Simulation summary

r2SCAN+rVV10 gives a freestanding (100)-oriented ZrO$_2$ thin film 6 cation layers thick, cut from the ferroelectric orthorhombic Pca2_1 phase (polar axis: c, surface substitution: one O by 2 F, substitutions per face: 1, cell area: 26 Å²) (remark: not checked against measurements; the k-mesh can miss a band edge) an E$_{vac}$ − E$_{CBM}$(bulk) averaged over both faces of 3.80 eV.
r²SCAN gives interstitial H in loosely packed, low-density amorphous InGaZnO$_4$ (5.53 g/cm³) (remark: a learned potential made the glass; not checked against measurements) a SD over sites of the lowest one-hop proton transfer barrier to another O, charge state +1 of 0.29 eV.
transition-state theory on r2SCAN+rVV10 gives the reaction N-H* + RuCpEt(CO)2 → N-RuEt(CO)2* + CpH (RuCpEt(CO)2 = dicarbonyl(cyclopentadienyl)(ethyl)ruthenium) at a full inhibitor layer of acetic acid (bound by AcOH + NH2* → C2H3O2* + NH3; 4.3 per nm²), less one molecule per cell, on a-Si$_3$N$_4$ with 4.3 NH$_2$/nm² and 4.3 NH/nm² (1.16 nm² slab cell, gas phase at 10 Pa) (remark: not checked against measurements; its edge-sharing tetrahedra may be unusually reactive; one patch of a glass that a learned potential made; the slab has a lower form; with estimated vibrations) a log10 of the pre-exponential factor for the reaction from the adsorbed state in s⁻¹ at 250 °C of 12.3 and a decadic logarithm of the rate coefficient in s⁻¹ for reaction out of the adsorbed state at 250 °C of -9.9.
rev-vdW-DF2 gives CF$_3$C(O)O on Ir(111) a shortest O-Ir distance (adsorbate O, surface Ir) of 2.11 Å, an O-C bond length of the adsorbed species of 1.26 Å, a C–C bond distance in the adsorbate of 1.55 Å and a length of the longest C-F bond within the adsorbed species of 1.35 Å.
r2SCAN + Boltzmann transport gives ZrAu$_3$ (Pmmn, orthorhombic) (with b the longer of the a and b axes) (remark: this method missed its lab check) an electrical resistivity due to phonon scattering at 673 K, current along a of 74.3 μΩ·cm, an electron-phonon resistivity at 673 K along [010] of 45.9 μΩ·cm, a phonon-limited electrical resistivity along c at 673 K of 95.1 μΩ·cm and a phonon-limited electrical resistivity at 673 K, averaged over directions of 65.5 μΩ·cm.
HSE06-D3(BJ) on r2SCAN+rVV10 geometries predicts that bilayer HfSe$_2$ stacked AbC AcB with one layer rotated in plane by 180° (with -2% biaxial strain applied, stacking notation starts at the bottom, capitals mark anions) (remark: not checked against measurements) has an electrostatic potential difference (vacuum above minus vacuum below) of 62.4 mV.
rev-vdW-DF2 predicts that the band of the bend of CH bonded to three C (the higher in wavenumber of 2 such; 24 modes per cell) on diamond(100)-(2×1), with one H on each dimer atom (1.0 nm² cell) has an intensity-weighted average harmonic wavenumber of 1200 cm^-1.
ωB97M-V/SMD//B3LYP-D4 gives H3PO4-assisted hydrolysis of the Si–N bond in the silicon nitride cluster model Si(OH)3-NHSi(OH)3 in aqueous solution (plus 3 explicit H2O, etchant conc. 1 M, proceeding associatively) (remark: this method missed its lab check; a structure keeps a stray imaginary mode) a ΔE(TS2, Si–N cleavage + H transfer) vs. separated reactants of -36.5 kJ mol⁻¹.
GGA-PBEsol predicts that the band of the Al-N stretch of NH3 bonded to Al (mixed with the motion of the slab's own bonds; wag of NH2 bonded to Al; 4 modes per cell) on NH$_2$/NH$_3$-terminated AlN(0001) (3:1 ratio, all surface Al atoms capped) (simulation cell of 1.0 nm²) (remark: the slab has an unscreened polarization field) has an intensity-weighted average harmonic wavenumber of 578 cm^-1.
ωB97X-D3(BJ) gives the InCl$_3$ + HCOOH → In(HCOO)Cl$_2$ + HCl protolysis transition state in the gas phase (S = 0 pathway) a distance between the In and Cl atoms of the bond being broken of 2.68 Å, a Mayer bond order for the In-Cl bond being cleaved of 0.37, a distance between the H and O atoms of the bond being broken of 1.82 Å, a Mayer bond order for the H-O bond being cleaved of 0.04, an In-O distance (forming bond) of 2.10 Å and a Mayer bond order of the developing indium–oxygen bond of 0.81.
r2SCAN+rVV10 predicts that XeF$_2$ on Si$_{0.5}$Ge$_{0.5}$(100)-(2×1):H, one H on every dimer atom (molecularly adsorbed at 0.82 per nm²) (remark: one random arrangement of the alloy; at best metastable, as a reacted form is lower in r2SCAN+rVV10) has a Q$_{Bader}$(adsorbate), net of -0.05 e and an E$_{vac}$(after adsorption) − E$_{vac}$(before adsorption) of 0.10 eV.
r2SCAN+rVV10 predicts that the reaction Ba* + F* + CH4(g) → Ba(CH3)* + HF(g) at a top Ba atom (originally bonded to 7 F) on BaF2(111) (1.48 nm² cell) (remark: not checked against measurements) has a ΔE$_{rxn}$ for the ligand-uptake step of 3.18 eV.